r2SCAN+rVV10 run on freestanding (101)-oriented Hf0.5Zr0.5O2 thin film 8 cation layers thick, cut from the ferroelectric orthorhombic Pca2_1 phase, 1 HCl adsorbed for every 37 Å² of each face, alternately stacked Hf and Zr planes, polar direction parallel to c (remark: not checked against measurements; it may have no barrier to the lower form; only metastable) finished: mean QTAIM charge of the cations in cation plane 1 from the surface at the positive end of the polarization = 2.62 e, mean QTAIM charge of the cations in cation plane 2 from the surface at the positive end of the polarization = 2.66 e, mean QTAIM charge of the cations in cation plane 3 from the surface at the positive end of the polarization = 2.67 e, mean QTAIM charge of the cations in cation plane 4 from the surface at the positive end of the polarization = 2.67 e, mean QTAIM charge of the cations in cation plane 5 from the surface at the positive end of the polarization = 2.67 e, mean QTAIM charge of the cations in cation plane 6 from the surface at the positive end of the polarization = 2.68 e
r2SCAN+rVV10 run on unsupported (111) nanosheet comprising 5 cationic layers of c-ZrO2 (Fm-3m), per face and per 45 Å² cell: 2 O exchanged, each for 2 F (remark: not checked against measurements; the film left that phase as it relaxed, and what it became depends on the search) finished: avg. cation Bader charge, cation layer no. 1 from surface, avg. of both faces = 2.70 e, avg. cation Bader charge, cation layer no. 2 from surface, avg. of both faces = 2.68 e, avg. cation Bader charge, cation layer no. 3 from surface, avg. of both faces = 2.68 e